DFT results

| Crystal | Space group | System | Functional | Remark | Result |
|---|---|---|---|---|---|
| BaSe2O5 | P21/c | O and Se on each other's sites, charge: 0 | r2SCAN meta-GGA | - | energy to exchange two nearby atoms 4.66 eV |
| YBi2Cu2O4Se2 | I4/mmm | (101) surface, ending in O over Bi | r2SCAN meta-GGA | - | surface energy 0.67 J/m2 |
| Cu$_2$InAlTe$_4$ | I-42m | indium-site tin | DD-RSH-CAM | - | transition level above valence band (+1/0) 0.81 eV; transition level below conduction band (+1/0) 0.66 eV; transition level above valence band (0/-1) 1.16 eV; transition level below conduction band (0/-1) 0.32 eV |
| Mg(Ti$_{0.25}$Cr$_{0.75}$)$_2$O$_4$ | C2/m | random alloy | r2SCAN+U | - | volume 10.6 Å³/atom |
| K2MoO3S | C2/m | (001) surface, ending in S over O | r2SCAN meta-GGA | - | outer atoms move out from slab middle (S) 0.03 Å |
| beta-distrontium silicate | - | silicon-site phosphorus, at the chemical potential limit most favorable to the defect | r2SCAN with HSE06 band edges | further charges may be stable | formation energy with Fermi level in mid gap -0.74 eV |
| Li3NbO4 | I-43m | F on O's site, site 24g at 0.12 0.12 0.64 | HSE06 hybrid DFT | - | transition level above valence band (+1/0) 4.42 eV; transition level below conduction band (+1/0) 1.22 eV; transition level above valence band (0/-1) 4.79 eV; transition level below conduction band (0/-1) 0.86 eV |
| GeSb$_4$S$_7$ | P2$_1$/m | sulfur antisite on the germanium site | DD-RSH-CAM | further charges may be stable | transition level above valence band (+2/0) 0.37 eV; transition level below conduction band (+2/0) 1.24 eV |